Calculated properties

PBEsol on HSE06 geometries predicts that the La_{Hf}–Cu_{i} complex in monoclinic hafnium(IV) oxide (space group P21/c, No. 14) (charge -1, spin 1/2, about C1 symmetry, nucleus: Hf with 7 O at 2.08 to 2.25 Å and 1 Cu at 2.59 Å, 2.59 Å from the atom with the most spin) (remark: hardly checked against measurements for such a metal; this charge is never the stable one; the orbital term is left out, and may be large; the isotropic part lacks core polarization) has a ¹⁷⁷Hf isotropic hyperfine parameter a_iso of 16.3 MHz and an axial part (A∥ − A_iso)/2 of the ¹⁷⁷Hf hyperfine tensor of 6.16 MHz.

RPBE//rev-vdW-DF2 predicts that Ni(dmap) adsorbed on Ni/Si-terminated NiSi(111) precovered with 10.4 O per nm² (1.54 nm² cell, dmap: 1-dimethylamino-2-propoxide) (remark: the same calculation in rev-vdW-DF2 missed its lab check on clean surfaces; the surface itself rearranges; the layer rearranges into a lower form than its reference; the layer has a lower arrangement that the search missed; may include a further rebuilding of the surface) has an E_form (ref. Ni(s), CH4(g), H2O(g), NH3(g), H2(g)) of 4.29 eV.

r²SCAN+rVV10 predicts that GaMe3 adsorbed on Si(111), with one F on each top Si atom (associative (non-dissociative) adsorption at 0.87 nm⁻²) (remark: an idealized termination) has a q_ads (Bader, net) of 0.03 e and a vacuum energy level shift on adsorption of 0.09 eV.

transition-state theory on RPBE with r²SCAN+rVV10's prefactor predicts that a single Al adatom on Ag(110) (remark: the same calculation in r2SCAN+rVV10 missed its lab check on barriers; the prefactor is assumed, and may be tenfold off; only a scale, as the barrier is under 3 kT) has an adatom-surface atom exchange rate per path at 250 °C of 2.5e+11 s⁻¹ and an adatom-surface atom exchange rate per path at 400 °C of 4.3e+11 s⁻¹.